Calculations on PdSiSe3 (space group C2/m, No. 12) with DFT-HSE06 yield a calculated Eg^dir of 2.09 eV and a calculated electronic band gap Eg with SOC included of 1.82 eV. With DFT-HSE06, we obtain for cesium rubidium tungsten fluoride (CsRbWF6) (space group P-31c, No. 163) a calculated Eg^dir of 2.09 eV. With r2SCAN+rVV10, we obtain for C9H14GdN3O10 (space group P-1, No. 2) a calculated Eg^dir of 4.87 eV. With DFT-HSE06, we obtain for bismuth nickel rhodium oxide (Bi2NiRhO6) (space group P21/c, No. 14) a calculated Eg^dir of 0.54 eV. With DFT-HSE06, we obtain for strontium silver bismuth sulfide (Sr2AgBiS4) (space group P2/m, No. 10) a calculated Eg^dir of 1.83 eV, a calculated electronic band gap Eg with SOC included of 1.34 eV and a calculated direct gap Eg,dir with spin-orbit coupling included of 1.34 eV. Calculations on AgMgAsO4 (space group I-4, No. 82) with DFT-r2SCAN yield a calculated Eg^dir of 2.49 eV. With DFT-HSE06, we obtain for sodium holmium thulium sulfide (Na3HoTm2S6) (space group C2/m, No. 12) (remark: 4f levels left out) a calculated Eg^dir of 3.68 eV. With DFT-HSE06, we obtain for SbP2O7 (space group P21/c) a calculated Eg^dir of 4.26 eV, a calculated electronic band gap Eg with SOC included of 4.22 eV and a calculated direct gap Eg,dir with spin-orbit coupling included of 4.26 eV. With GW (G0W0@r2SCAN), we obtain for trirutile Cr2TeO6 a calculated Eg^dir of 3.03 eV, a calculated electronic band gap Eg with SOC included of 3.03 eV, a Z factor at the valence band edge of 0.72 and a quasiparticle renormalization factor Z at the CBM of 0.77. Calculations on gallium niobium fluoride (GaNbF6) (space group R-3, No. 148) with GW (G0W0@r2SCAN) yield a calculated Eg^dir of 6.56 eV, a Z factor at the valence band edge of 0.80, a quasiparticle renormalization factor Z at the CBM of 0.79, a calculated electronic band gap Eg with SOC included of 6.53 eV and a calculated direct gap Eg,dir with spin-orbit coupling included of 6.53 eV. With DFT-HSE06, we obtain for CaMg2BiAs (space group P3m1) a calculated Eg^dir of 1.20 eV, a calculated electronic band gap Eg with SOC included of 0.62 eV and a calculated direct gap Eg,dir with spin-orbit coupling included of 0.62 eV. Calculations on Pb3FeF9·H2O (space group P-1, No. 2) with r2SCAN+U yield a calculated Eg^dir of 3.09 eV and a calculated electronic band gap Eg with SOC included of 3.03 eV.